Simulation summary

With HSE06 on r2SCAN geometries, we obtain for MgZnO2 (Pmc21) with 12.5% of the Mg sites occupied by Mo (2.6×10²¹ cm⁻³) (ordered alloy, periodic array of neutral dopants, at the undoped r2SCAN lattice, site symmetry 1, no spin-orbit coupling) (remark: not checked against measurements; the host is distorted throughout the cell; another form is close in energy, and other methods may prefer it) a calculated mean energy of the minority-spin Mo d level in the gap (above the valence band edge) of 2.91 eV, a calculated bottom of the minority-spin Mo d level in the gap (above the valence band edge) of 2.75 eV, a calculated top of the minority-spin Mo d level in the gap (above the valence band edge) of 3.02 eV, a filling of the minority-spin Mo d level in the gap of 100 % and a share on Mo of the minority-spin Mo d level in the gap of 29 %.